PbSn4Se5 in I4/mmm, -0.8% biaxial strain in the (001) plane; DFT-PBEsol; length of lattice vector a: 4.192 Å; lattice constant c: 29.94 Å; crystallographic density D_x: 6.796 g/cm^3; nearest-neighbor distance averaged over all atoms: 2.960 Å; shortest bond length from Sn to its first coordination sphere: 2.952 Å; maximum first-shell Sn–neighbour separation r_max: 3.008 Å
rhombohedral B2AsSb in R3m, uniaxial strain ε = +2% along [0001]; DFT-PBEsol; length of lattice vector a: 3.529 Å; lattice constant c: 17.71 Å; crystallographic density D_x: 5.695 g/cm^3; nearest-neighbor distance averaged over all atoms: 2.129 Å; shortest bond length from Sb to its first coordination sphere: 2.203 Å; maximum first-shell Sb–neighbour separation r_max: 2.302 Å
ZrNi4As2 in P42/mnm, +2% biaxial strain in the (001) plane; DFT-PBEsol; length of lattice vector a: 7.132 Å; lattice constant c: 3.642 Å; crystallographic density D_x: 8.530 g/cm^3; nearest-neighbor distance averaged over all atoms: 2.408 Å; shortest bond length from Zr to its first coordination sphere: 2.842 Å; maximum first-shell Zr–neighbour separation r_max: 3.151 Å
orthorhombic TiF2Br2 in Cmmm, (010) in-plane biaxial strain of +1.6%; PBE+D3(BJ); length of lattice vector a: 3.974 Å; b-axis lattice constant: 16.01 Å; lattice constant c: 3.969 Å; crystallographic density D_x: 3.232 g/cm^3; nearest-neighbor distance averaged over all atoms: 2.150 Å; shortest bond length from Ti to its first coordination sphere: 1.985 Å